Relaxed structures from a DFT study of H2O adsorbed on Si/Ti-terminated Ti5Si3(0001)

They can include metastable forms and reference structures, such as a clean host or a free molecule. Learned potentials proposed many of the starting structures, and made any amorphous part.

A slab (H2OSi36Ti54, net moment 1.6 μB), relaxed in rev-vdW-DF2 with the first 48 atoms held:
93
Lattice="12.894 0 0 -6.447 11.1665 0 0 0 22.5" pbc="T T F"
Si 6.447 0.807 6
Si 2.525 1.458 6
Si 10.369 1.458 6
Ti 0 1.858 6
Ti 4.838 2.793 6
Ti 8.056 2.793 6
Si 0 4.529 6
Si 3.922 5.18 6
Si 8.972 5.18 6
Ti 6.447 5.58 6
Ti -1.609 6.515 6
Ti 1.609 6.515 6
Si 6.447 8.251 6
Si -2.525 8.902 6
Si 2.525 8.902 6
Ti 0 9.303 6
Ti -4.838 10.237 6
Ti 4.838 10.237 6
Ti 4.298 0 7.276
Ti 8.596 0 7.276
Ti -2.149 3.722 7.276
Ti 2.149 3.722 7.276
Ti -4.298 7.444 7.276
Ti 4.298 7.444 7.276
Ti 1.609 0.929 8.552
Ti 11.285 0.929 8.552
Ti 6.447 1.864 8.552
Si 3.922 2.264 8.552
Si 8.972 2.264 8.552
Si 0 2.915 8.552
Ti 4.838 4.651 8.552
Ti 8.056 4.651 8.552
Ti 0 5.586 8.552
Si -2.525 5.987 8.552
Si 2.525 5.987 8.552
Si 6.447 6.637 8.552
Ti -1.609 8.373 8.552
Ti 1.609 8.373 8.552
Ti 6.447 9.308 8.552
Si -3.922 9.709 8.552
Si 3.922 9.709 8.552
Si 0 10.36 8.552
Ti 4.298 0 9.829
Ti 8.596 0 9.829
Ti -2.149 3.722 9.829
Ti 2.149 3.722 9.829
Ti -4.298 7.444 9.829
Ti 4.298 7.444 9.829
Si 6.443 0.775 11.086
Si 2.555 1.475 11.088
Si 10.337 1.476 11.147
Ti 0.002 1.824 11.074
Ti 4.863 2.81 11.081
Ti 8.019 2.815 11.07
Si -0.001 4.491 11.097
Si 3.893 5.197 11.087
Si 8.997 5.199 11.086
Ti 6.445 5.55 11.081
Ti -1.583 6.53 11.085
Ti 1.581 6.532 11.081
Si 6.447 8.217 11.088
Si -2.554 8.919 11.093
Si 2.558 8.922 11.098
Ti 0 9.272 11.085
Ti -4.861 10.251 11.068
Ti 4.869 10.253 11.074
Ti 4.299 0.006 12.537
Ti 8.574 0.003 12.537
Ti 2.159 3.725 12.535
Ti 10.732 3.74 12.538
Ti 4.301 7.433 12.534
Ti 8.591 7.44 12.537
Ti 1.599 0.928 13.449
Ti 6.442 9.318 13.449
Ti 6.43 1.842 13.464
Ti 4.823 4.659 13.465
Ti 8.067 4.677 13.464
Ti -0.003 5.582 13.467
Ti -1.629 8.384 13.471
Ti 1.611 8.378 13.468
Ti 11.24 0.954 13.637
Si 8.905 2.303 13.629
Si 0.002 2.897 13.633
Si 3.938 9.714 13.631
Si 3.948 2.285 13.678
Si -2.493 6.016 13.689
Si 2.488 6.007 13.678
Si 6.442 6.605 13.678
Si -3.956 9.728 13.656
Si -0.01 10.318 13.689
O 11.05 1.055 15.82
H 10.212 0.627 16.083
H 10.983 1.993 16.087

A slab (H2OSi36Ti54, net moment 1.8 μB), relaxed in rev-vdW-DF2 with the first 48 atoms held:
93
Lattice="12.894 0 0 -6.447 11.1665 0 0 0 22.5" pbc="T T F"
Si 6.447 0.807 6
Si 2.525 1.458 6
Si 10.369 1.458 6
Ti 0 1.858 6
Ti 4.838 2.793 6
Ti 8.056 2.793 6
Si 0 4.529 6
Si 3.922 5.18 6
Si 8.972 5.18 6
Ti 6.447 5.58 6
Ti -1.609 6.515 6
Ti 1.609 6.515 6
Si 6.447 8.251 6
Si -2.525 8.902 6
Si 2.525 8.902 6
Ti 0 9.303 6
Ti -4.838 10.237 6
Ti 4.838 10.237 6
Ti 4.298 0 7.276
Ti 8.596 0 7.276
Ti -2.149 3.722 7.276
Ti 2.149 3.722 7.276
Ti -4.298 7.444 7.276
Ti 4.298 7.444 7.276
Ti 1.609 0.929 8.552
Ti 11.285 0.929 8.552
Ti 6.447 1.864 8.552
Si 3.922 2.264 8.552
Si 8.972 2.264 8.552
Si 0 2.915 8.552
Ti 4.838 4.651 8.552
Ti 8.056 4.651 8.552
Ti 0 5.586 8.552
Si -2.525 5.987 8.552
Si 2.525 5.987 8.552
Si 6.447 6.637 8.552
Ti -1.609 8.373 8.552
Ti 1.609 8.373 8.552
Ti 6.447 9.308 8.552
Si -3.922 9.709 8.552
Si 3.922 9.709 8.552
Si 0 10.36 8.552
Ti 4.298 0 9.829
Ti 8.596 0 9.829
Ti -2.149 3.722 9.829
Ti 2.149 3.722 9.829
Ti -4.298 7.444 9.829
Ti 4.298 7.444 9.829
Si 6.447 0.772 11.147
Si 2.558 1.476 11.097
Si 10.335 1.477 11.097
Ti 0 1.826 11.082
Ti 4.867 2.813 11.074
Ti 8.027 2.813 11.073
Si 0 4.496 11.086
Si 3.891 5.198 11.088
Si 9.002 5.198 11.088
Ti 6.447 5.554 11.068
Ti -1.582 6.529 11.081
Ti 1.581 6.529 11.08
Si 6.447 8.218 11.093
Si -2.555 8.915 11.087
Si 2.554 8.915 11.086
Ti 0 9.26 11.072
Ti -4.865 10.253 11.084
Ti 4.864 10.253 11.085
Ti -2.139 3.731 12.535
Ti 2.138 3.729 12.535
Ti -4.293 7.442 12.538
Ti 4.293 7.444 12.537
Ti -2.156 11.148 12.537
Ti 2.156 11.145 12.538
Ti 4.844 4.643 13.449
Ti 8.05 4.642 13.449
Ti 1.615 0.928 13.467
Ti 11.278 0.929 13.468
Ti 0 5.568 13.465
Ti -1.638 8.37 13.464
Ti 1.637 8.369 13.464
Ti 6.447 9.286 13.471
Ti 6.447 1.814 13.637
Si 3.936 2.277 13.632
Si 8.959 2.276 13.629
Si 0 10.282 13.631
Si 0 2.871 13.681
Si -2.494 5.999 13.677
Si 2.495 5.998 13.674
Si 6.447 6.599 13.658
Si -3.963 9.722 13.686
Si 3.963 9.722 13.689
O 6.44 1.599 15.82
H 5.641 1.098 16.079
H 7.21 1.06 16.088

A slab (H2OSi36Ti54, net moment 1.7 μB), relaxed in rev-vdW-DF2 with the first 48 atoms held:
93
Lattice="12.894 0 0 -6.447 11.1665 0 0 0 22.5" pbc="T T F"
Si 6.447 0.807 6
Si 2.525 1.458 6
Si 10.369 1.458 6
Ti 0 1.858 6
Ti 4.838 2.793 6
Ti 8.056 2.793 6
Si 0 4.529 6
Si 3.922 5.18 6
Si 8.972 5.18 6
Ti 6.447 5.58 6
Ti -1.609 6.515 6
Ti 1.609 6.515 6
Si 6.447 8.251 6
Si -2.525 8.902 6
Si 2.525 8.902 6
Ti 0 9.303 6
Ti -4.838 10.237 6
Ti 4.838 10.237 6
Ti 4.298 0 7.276
Ti 8.596 0 7.276
Ti -2.149 3.722 7.276
Ti 2.149 3.722 7.276
Ti -4.298 7.444 7.276
Ti 4.298 7.444 7.276
Ti 1.609 0.929 8.552
Ti 11.285 0.929 8.552
Ti 6.447 1.864 8.552
Si 3.922 2.264 8.552
Si 8.972 2.264 8.552
Si 0 2.915 8.552
Ti 4.838 4.651 8.552
Ti 8.056 4.651 8.552
Ti 0 5.586 8.552
Si -2.525 5.987 8.552
Si 2.525 5.987 8.552
Si 6.447 6.637 8.552
Ti -1.609 8.373 8.552
Ti 1.609 8.373 8.552
Ti 6.447 9.308 8.552
Si -3.922 9.709 8.552
Si 3.922 9.709 8.552
Si 0 10.36 8.552
Ti 4.298 0 9.829
Ti 8.596 0 9.829
Ti -2.149 3.722 9.829
Ti 2.149 3.722 9.829
Ti -4.298 7.444 9.829
Ti 4.298 7.444 9.829
Si 6.447 0.768 11.149
Si 2.557 1.475 11.096
Si 10.336 1.475 11.097
Ti 0 1.825 11.082
Ti 4.867 2.811 11.08
Ti 8.026 2.811 11.079
Si 0 4.495 11.087
Si 3.892 5.197 11.084
Si 9.002 5.197 11.084
Ti 6.447 5.556 11.07
Ti -1.582 6.528 11.081
Ti 1.582 6.528 11.079
Si 6.447 8.219 11.091
Si -2.555 8.915 11.088
Si 2.554 8.915 11.088
Ti 0 9.258 11.07
Ti -4.865 10.253 11.083
Ti 4.864 10.253 11.084
Ti -2.14 3.727 12.535
Ti 2.14 3.725 12.535
Ti -4.297 7.441 12.537
Ti 4.297 7.443 12.537
Ti -2.158 11.148 12.539
Ti 2.158 11.146 12.539
Ti 4.845 4.643 13.44
Ti 8.049 4.643 13.439
Ti 1.619 0.929 13.469
Ti 11.275 0.929 13.469
Ti 0 5.567 13.465
Ti -1.638 8.371 13.466
Ti 1.638 8.371 13.466
Ti 6.447 9.282 13.47
Ti 6.448 1.79 13.65
Si 3.941 2.279 13.642
Si 8.954 2.278 13.64
Si 0 10.283 13.636
Si 0 2.87 13.679
Si -2.495 5.998 13.675
Si 2.497 5.997 13.672
Si 6.447 6.592 13.67
Si -3.964 9.721 13.684
Si 3.965 9.721 13.687
O 6.448 1.716 15.852
H 5.661 2.212 16.152
H 7.234 2.215 16.152

A slab (H2OSi36Ti54, net moment 1.7 μB), relaxed in rev-vdW-DF2 with the first 48 atoms held:
93
Lattice="12.894 0 0 -6.447 11.1665 0 0 0 22.5" pbc="T T F"
Si 6.447 0.807 6
Si 2.525 1.458 6
Si 10.369 1.458 6
Ti 0 1.858 6
Ti 4.838 2.793 6
Ti 8.056 2.793 6
Si 0 4.529 6
Si 3.922 5.18 6
Si 8.972 5.18 6
Ti 6.447 5.58 6
Ti -1.609 6.515 6
Ti 1.609 6.515 6
Si 6.447 8.251 6
Si -2.525 8.902 6
Si 2.525 8.902 6
Ti 0 9.303 6
Ti -4.838 10.237 6
Ti 4.838 10.237 6
Ti 4.298 0 7.276
Ti 8.596 0 7.276
Ti -2.149 3.722 7.276
Ti 2.149 3.722 7.276
Ti -4.298 7.444 7.276
Ti 4.298 7.444 7.276
Ti 1.609 0.929 8.552
Ti 11.285 0.929 8.552
Ti 6.447 1.864 8.552
Si 3.922 2.264 8.552
Si 8.972 2.264 8.552
Si 0 2.915 8.552
Ti 4.838 4.651 8.552
Ti 8.056 4.651 8.552
Ti 0 5.586 8.552
Si -2.525 5.987 8.552
Si 2.525 5.987 8.552
Si 6.447 6.637 8.552
Ti -1.609 8.373 8.552
Ti 1.609 8.373 8.552
Ti 6.447 9.308 8.552
Si -3.922 9.709 8.552
Si 3.922 9.709 8.552
Si 0 10.36 8.552
Ti 4.298 0 9.829
Ti 8.596 0 9.829
Ti -2.149 3.722 9.829
Ti 2.149 3.722 9.829
Ti -4.298 7.444 9.829
Ti 4.298 7.444 9.829
Si 6.449 0.773 11.093
Si 2.565 1.481 11.106
Si 10.343 1.467 11.083
Ti 0.005 1.823 11.085
Ti 4.875 2.815 11.087
Ti 8.036 2.809 11.072
Si 0 4.495 11.111
Si 3.894 5.199 11.093
Si 9.011 5.202 11.121
Ti 6.451 5.555 11.074
Ti -1.581 6.532 11.053
Ti 1.578 6.533 11.09
Si 6.442 8.225 11.082
Si -2.555 8.919 11.113
Si 2.553 8.919 11.068
Ti 0 9.266 11.091
Ti -4.866 10.26 11.083
Ti 4.864 10.253 11.075
Ti 2.152 3.736 12.547
Ti 10.759 3.664 12.528
Ti 4.296 7.455 12.533
Ti 8.55 7.484 12.528
Ti -2.133 11.163 12.547
Ti 2.156 11.158 12.533
Ti 7.977 4.605 13.448
Ti 1.71 8.431 13.448
Ti 1.632 0.942 13.48
Ti 11.295 0.945 13.462
Ti 6.45 1.84 13.477
Ti 4.818 4.666 13.477
Ti -0.048 5.606 13.5
Si -2.623 5.93 13.508
Ti -1.619 8.323 13.502
Ti 6.466 9.309 13.463
Si 3.958 2.285 13.672
Si 8.939 2.268 13.678
Si 0.016 2.898 13.685
Si 2.479 6.023 13.679
Si 6.434 6.605 13.682
Si -3.929 9.731 13.681
Si 3.983 9.744 13.675
Si 0.009 10.301 13.682
O -0.543 7.126 15.242
H -1.27 6.704 15.76
H 0.128 7.508 15.855
